Within LDA, a film, in (001) orientation, of TiSi₂ (film thickness ~9 Å) is found to have a N(E) within ~0.2 eV of E_F of 0.777 states/eV per atom. Within LDA, Heusler Ru2TiSn (Fm-3m) is found to have a theoretical energy band gap of 0.00 eV. A nanosheet of GaIn₅Se₆ was studied in PBEsol, where its enthalpy of formation equals -0.47 eV per atom. Within PBE, a (110)-oriented cubic FeV surface (Pm-3m, No. 221) (6.1 Å thin film) (remark: doubtful) is found to have a maximum spin magnetic moment on a single atom of 0.374 μ_B and a degree of spin polarisation around E_F of -12.91 %. a (110)-oriented tetragonal ThSiO₄ surface (I4₁/amd, No. 141) (7.6 Å thin film) was studied in r²SCAN+SOC, where its theoretical direct band gap equals 4.596 eV. monoclinic ordered ZnSe₀.₅S₀.₂₅Te₀.₂₅ (Pm, No. 6) was studied in Stillinger-Weber (force field), where its transverse elastic wave velocity in the polycrystal equals 2.571 km s⁻¹ and its elastic Debye temperature θ_D equals 298.6 K. a (010)-oriented monoclinic ordered Cd₀.₅Zn₀.₅Se surface (Cm, No. 8) (6.2 Å thin film) was studied in LDA (remark: doubtful: it includes the strain energy of another functional's geometry), where its surface energy σ equals 0.51 J m-2. a (11-20)-oriented hexagonal AlB₂ surface (P6/mmm, No. 191) (12.0 Å thin film) was studied in RPBE, where its theoretical energy band gap equals 0.00 eV. a (001)-oriented rutile GeO₂ surface (P4₂/mnm, No. 136) (5.8 Å thin film) was studied in PBEsol (remark: doubtful), where its surface energy σ equals 1.48 J m-2. monoclinic ordered RbSn₂Cl₂.₅Br₂.₅ (Cm, No. 8) was studied in PBE, where its atomic volume equals 33.5 Å3/atom. a (11-20)-oriented rhombohedral ZnSiN₂ surface (R3m, No. 160) (7.7 Å thin film) was studied in PBE, where its surface energy σ equals 1.00 J m-2. Within LDA, a nanosheet of trigonal WSeTe (P-3m1, No. 164) (2-layer stack) is found to have an electron affinity (EA) of 3.56 eV. The (100) surface of ZrPtSi2 (Pmn21) (4.1 Å film) was studied in WC, where its theoretical energy band gap equals 0.00 eV. a (11-20)-oriented trigonal GaIn₂N₃ surface (P3m1, No. 156) (5.1 Å thin film) was studied in PBE, where its electron affinity (EA) equals 4.49 eV. Ta_Nb in rhombohedral NbKO₃ (R3m, No. 160) (1/7 substitution) was studied in PBE, where its theoretical largest gap near E_F equals 2.411 eV and its theoretical E_LUMO − E_HOMO equals 2.411 eV. a (110)-oriented B2 RuSi surface (16.6 Å thin film) was studied in LDA (remark: doubtful: it includes the strain energy of another functional's geometry), where its surface energy σ equals 2.03 J m-2. A nanosheet of 2H-LaBr₂ (4-layer stack) was studied in r²SCAN+D3(BJ), where its N(E) within ~0.2 eV of E_F equals 1.448 states/eV per atom. a (101)-oriented tetragonal Ru₅NbTi₄ surface (P4/m, No. 83) (8.4 Å thin film) was studied in PBEsol, where its N(E) within ~0.2 eV of E_F equals 0.780 states/eV per atom. When ZnS (phase not stated) is measured, the ionisation energy is 7.5 eV (photothreshold). Within PBE, the (11-20) surface of 4H-ZnS (P63mc) (7.7 Å film) is found to have an IP of 6.20 eV. orthorhombic Fe₃Mn₂ (Fmmm, No. 69) was studied in r²SCAN, where its N(E) within ~0.2 eV of E_F equals 0.921 states/eV per atom, its degree of spin polarisation around E_F equals 56.84 % and its maximum spin magnetic moment on a single atom equals 2.484 μ_B. a (100)-oriented orthorhombic HgGeSe₂ surface (Pmn2₁, No. 31) (3.9 Å thin film) was studied in PBEsol, where its IP equals 5.53 eV. Within PBE+D3(BJ), a (110)-oriented B2 ZnCu surface (6.2 Å thin film) (remark: doubtful: it includes the strain energy of another functional's geometry) is found to have a surface energy σ of 1.80 J m-2. Within PBEsol, YSc3In2N6 (C2/m) is found to have a reciprocal of the direction-averaged inverse hole effective mass of 0.502 m_0, an arithmetic mean of the Voigt and Reuss shear moduli of 120.2 GPa and a Young's modulus (Voigt–Reuss–Hill average) of 297.9 GPa. Experimentally, GaSb (zincblende, F-43m) has a formation enthalpy of -43.9 kJ/mol, or -0.227 eV/atom (300 K). wurtzite GaSb (P63mc) was studied in PBE, where its enthalpy of formation equals -0.16 eV per atom. Within r²SCAN, orthorhombic ordered W₀.₅Mo₀.₅Ge₀.₅Si₁.₅ (Amm2, No. 38) is found to have an atomic volume of 13.8 Å3/atom. Within r²SCAN, triclinic NbTaY₂O₇N (P1, No. 1) (middle one of the dopant pairs) (remark: doubtful: it includes the strain energy of another functional's geometry) is found to have a defect–defect interaction energy (negative if attractive) of 0.003 eV. Within r²SCAN, the (100) surface of NbAsP (C2/m) (15.8 Å film) is found to have a N(E) within ~0.2 eV of E_F of 0.171 states/eV per atom. a (010)-oriented monoclinic Al₅Mg surface (C2/m, No. 12) (5.8 Å thin film) was studied in r²SCAN (remark: doubtful), where its N(E) within ~0.2 eV of E_F equals 0.285 states/eV per atom. Within PBE0@PBE, a (11-20)-oriented trigonal ordered Mg₀.₇₅Zn₀.₂₅O surface (P3m1, No. 156) (6.4 Å thin film) is found to have a theoretical direct band gap of 4.929 eV. Within PET-OMAD-S (machine-learned potential), the (10-10) surface of HgZnSe2 (P63mc) (11.0 Å film) is found to have a surface energy σ of 0.28 J m-2. As measured, bulk Ga2O3 (β, C2/m) has a smallest direct gap of 4.9 eV (ARPES). Within HSE06@PBE, a (100)-oriented beta-Ga₂O₃ surface (C2/m, No. 12) (17.9 Å thin film) is found to have a theoretical direct band gap of 3.961 eV. Within r²SCAN, monoclinic ordered BeCd₀.₅Zn₀.₅Te₁.₅Se₀.₅ (Cm, No. 8) is found to have a theoretical energy band gap of 2.12 eV.